DFT results

α-quartz silica, carbon at the silicon position adjacent to an oxygen vacancy defect (C_Si–Vac_O), spin-polarized, total moment 1 μB at charge state +1 and 0 μB at charge state 0, not the lowest-energy structure but a metastable one at charge state +1 | r2SCAN (remark: one charge is never the lowest (negative U)) | total mass-weighted distortion ΔQ (+1/0): 10.83 amu^½ Å | maximum displacement of any atom between the q = +1 and q = 0 geometries: 0.99 Å